Q: What does HSE06 give for Al2In2PAsSb2 (Fmm2) (uniaxial strain ∥ [100]: +2%)?
A: The lowest optical phonon at the zone centre (negative if imaginary) is 65.38 cm⁻¹.

Q: What does SevenNet-0 (machine-learned potential) give for CuSc2O (R3m) ((0001) biaxial strain, ε = -3%)?
A: The lowest optical phonon at the zone centre (negative if imaginary) is 113.2 cm⁻¹.

Task: estimate the PBEsol result for Ba2V2O7 (C2/m).
Answer: lowest optical phonon at the zone centre (negative if imaginary) 26.91 cm⁻¹, mean electronic relative permittivity 3.571 and long-wavelength refractive index (mean over directions) 1.890

Task: estimate the PET-OMat-S (machine-learned potential) result for Ni2B (P6_3/mmc) (with the lattice vectors of Pt2B).
Answer: lowest optical phonon at the zone centre (negative if imaginary) -50.17 cm⁻¹

Q: What does BEEF-vdW give for YPt2Zn (I4/mmm)?
A: The lowest optical phonon at the zone centre (negative if imaginary) is 78.92 cm⁻¹.

Task: estimate the r2SCAN result for NbMo4Si (Amm2) (uniaxial strain ∥ [001]: +2%).
Answer: lowest optical phonon at the zone centre (negative if imaginary) 101.8 cm⁻¹

Task: estimate the PBEsol result for Sr2HfO4 (Pbam).
Answer: lowest optical phonon at the zone centre (negative if imaginary) 59.96 cm⁻¹, mean lattice thermal conductivity at 300 K 6.663 W/(m K) and mean lattice thermal conductivity at 300 K with a single isotope of each element 6.681 W/(m K)

Q: What does PBEsol give for BaNiSn3 (I4mm) (-1% biaxial strain in the (001) plane)?
A: The lowest optical phonon at the zone centre (negative if imaginary) is 77.31 cm⁻¹.

Task: estimate the vdW-DF-cx result for BaLaTe2 (R-3m).
Answer: lowest optical phonon at the zone centre (negative if imaginary) 90.39 cm⁻¹

Q: What does r2SCAN give for Na2InAsI6 (R3)?
A: The lowest optical phonon at the zone centre (negative if imaginary) is 31.24 cm⁻¹.

Task: estimate the MACE-MPA-0 (machine-learned potential) result for Sc2O3 (P6_3/mmc) (with the lattice vectors of In2O3).
Answer: lowest optical phonon at the zone centre (negative if imaginary) -105.1 cm⁻¹

Task: estimate the PET-OMAD-S (machine-learned potential) result for HfFeGa5 (P4/mmm) (-3.6% uniaxial strain along [100]).
Answer: lowest optical phonon at the zone centre (negative if imaginary) 86.11 cm⁻¹

Q: What does r2SCAN give for ZnAl2S4 (P-42m)?
A: The lowest optical phonon at the zone centre (negative if imaginary) is 117.4 cm⁻¹.

Task: estimate the N12 result for In4As3Sb (R3m) (-0.5% biaxial strain in the (0001) plane).
Answer: lowest optical phonon at the zone centre (negative if imaginary) 31.96 cm⁻¹

Task: estimate the PBEsol result for In3As2 (R-3m).
Answer: lowest optical phonon at the zone centre (negative if imaginary) 62.63 cm⁻¹

Q: What does PBEsol give for CaSc2ZrO6 (R-3)?
A: The lowest optical phonon at the zone centre (negative if imaginary) is 155.5 cm⁻¹.

Q: What does PBEsol give for Ti5WIn2 (I4/mmm)?
A: The lowest optical phonon at the zone centre (negative if imaginary) is 89.24 cm⁻¹, the resistivity from phonons at 300 K (in the basal plane) is 61.20 μΩ cm, the resistivity from phonons at 300 K (along c) is 121.2 μΩ cm, the electron-phonon coupling constant λ is 0.708 and the electrons' mean free path at 300 K is 1.792 nm.

Task: estimate the MACE-MPA-0 (machine-learned potential) result for LiSc2NbO6 (R3) (+1.5% biaxial strain in the (0001) plane).
Answer: lowest optical phonon at the zone centre (negative if imaginary) 133.8 cm⁻¹

Q: What does PET-OMat-S (machine-learned potential) give for VMo4 (R-3m)?
A: The lowest optical phonon at the zone centre (negative if imaginary) is 202.6 cm⁻¹.

Task: estimate the r2SCAN result for RePt8 (I4/mmm).
Answer: lowest optical phonon at the zone centre (negative if imaginary) 77.91 cm⁻¹

Task: estimate the r2SCAN result for SrHOI (P6_3mc) (at a pressure of 6 GPa).
Answer: lowest optical phonon at the zone centre (negative if imaginary) 38.72 cm⁻¹, mean electronic relative permittivity 3.522, long-wavelength refractive index (mean over directions) 1.877 and birefringence (extraordinary less ordinary index) -0.016

Task: estimate the r2SCAN result for K3SbSe3 (R3m) (with the lattice vectors of K3SbTe3).
Answer: lowest optical phonon at the zone centre (negative if imaginary) 41.94 cm⁻¹, mean electronic relative permittivity 3.686, long-wavelength refractive index (mean over directions) 1.920 and birefringence (extraordinary less ordinary index) -0.210

Q: What does PET-OMat-S (machine-learned potential) give for Rb3AlH6 (Fm-3m)?
A: The lowest optical phonon at the zone centre (negative if imaginary) is 60.77 cm⁻¹.

Q: What does HSE06 give for Li2MgTiSe4 (I-4)?
A: The lowest optical phonon at the zone centre (negative if imaginary) is 66.90 cm⁻¹.

Task: estimate the HISS result for Nb2RuAg (P4/mmm).
Answer: lowest optical phonon at the zone centre (negative if imaginary) 125.8 cm⁻¹

Q: What does HSE06 give for LiHg2BSe4 (I-4)?
A: The lowest optical phonon at the zone centre (negative if imaginary) is 32.63 cm⁻¹.

Task: estimate the r2SCAN result for RhPt5 (Cmmm) ((010) biaxial strain, ε = +3%).
Answer: lowest optical phonon at the zone centre (negative if imaginary) 96.44 cm⁻¹

Task: estimate the vdW-DF-cx result for NaLiMgSe2 (I-4m2).
Answer: lowest optical phonon at the zone centre (negative if imaginary) 43.41 cm⁻¹

Task: estimate the LDA result for chalcopyrite CdGeP2 (I-42d) ((110) biaxial strain, ε = -3%).
Answer: lowest optical phonon at the zone centre (negative if imaginary) 53.20 cm⁻¹

Q: What does r2SCAN give for AcAgOSe (P4/nmm) (ε_biax = +1.5% in the (110) plane, all other strains zero)?
A: The lowest optical phonon at the zone centre (negative if imaginary) is 35.27 cm⁻¹, the mean electronic relative permittivity is 6.292 and the long-wavelength refractive index (mean over directions) is 2.508.

Task: estimate the rVV10 result for As2Se3 (C2/m) (uniaxial strain ∥ [100]: +3%).
Answer: lowest optical phonon at the zone centre (negative if imaginary) 45.42 cm⁻¹

Task: estimate the PBEsol result for TaNbRu2 (P4/mmm).
Answer: lowest optical phonon at the zone centre (negative if imaginary) 110.6 cm⁻¹